DFT results

MgSn2O3 in Pnma, at 600 K; DFT-r2SCAN; cutoff frequency for 50% of the phonon heat transport 51 cm^-1; cutoff frequency for 90% of the phonon heat transport 135 cm^-1